DFT results

formula  space group  system  functional  μ(Zr) in the lowest-energy state [Bohr magnetons]  relaxation volume Ω_rel of the lowest-energy state [Å³]  minimum Zr-N distance in the ground state [Å]
Ti2N  P42/mnm  Zr migration by the vacancy mechanism, on Ti's site, paired with a vacancy of Ti  r²SCAN  0  3.1  2.15